Calculated properties

compound, symmetry, system, method, remark, result
AgCo4Ta, F-43m, "Cu_{Ag}, 1 in every 4 substituted", DFT (LDA), doubtful, total magnetization of the cell 5.274 Bohr magnetons
MoTa2O6, P42/mnm, -, DFT (PBEsol), without LO-TO splitting, ω_max(Γ) 794 cm⁻¹
OsSbTe, P21/c, -, optB88-vdW, -, theoretical E_g^dir 1.177 eV
Ta4CN, C2/m, "(010) surface, 7.7 Å film", DFT (PBEsol), -, work function 3.7 eV
Mn3RhTe8, R-3m, "atomically thin sheet, number of layers: 1", PBEsol+SOC, -, work function 4.7 eV
CuZrGe, Pnma, "(001) surface plane, 14.6 Å thick", r²SCAN+SOC, -, work function 3.4 eV
SrMgPdAg, R3m, "Cu substituting for Pd, 1 in 8", MACE-MPA-0 (machine-learned potential), -, substitution energy 1.2 eV
Zn5MgS5Se, R3m, "V_{S}^× (site 4 of 5), 36 atoms/cell", hybrid DFT (HSE06), -, theoretical largest spacing between adjacent energy levels near the Fermi level 2.565 eV; theoretical energy gap between occupied and unoccupied states 2.565 eV
Al2InSb3, C2, "(100) surface plane, 6.7 Å thick", DFT (PBEsol), -, surface energy per unit area 0.6 J/m2
Ge2PtSe2Te2, C2/m, "sheet, 2 layers", HSE06+D3, -, theoretical E_g^dir 1.111 eV
Al3B2As5, R3m, "(11-20) surface plane, 3.7 Å thick", rev-vdW-DF2, -, ionization potential (IP) 5.3 eV
A7 Sb, -, "Al_{Sb}, 1 in every 32 substituted", DFT (PBEsol), -, substitution energy 0.4 eV
AuAgBa2As2, P-6m2, "V_{Au}^×, 24-atom host supercell, chemical potentials taken from the elemental phases", optB88-vdW, doubtful: it includes the strain energy of another functional's geometry, formation energy 0.8 eV
Al3In3PAs5, Pm, "S_{As} (site 3 of 5), 1 in every 10 substituted", hybrid DFT (HSE06), -, theoretical largest spacing between adjacent energy levels near the Fermi level 1.069 eV; theoretical energy gap between occupied and unoccupied states 0.000 eV
Fe5B2, Cmmm, "(100) surface, 5.8 Å film", PBEsol+DMFT, -, maximum PM-phase persistent d-shell moment 2.680 Bohr magnetons; largest instantaneous d-shell magnetic moment 2.862 Bohr magnetons
Al6RuIrTa4, P-3m1, -, hybrid DFT (HSE06), doubtful: it includes the strain energy of another functional's geometry, formation enthalpy -0.6 eV per atom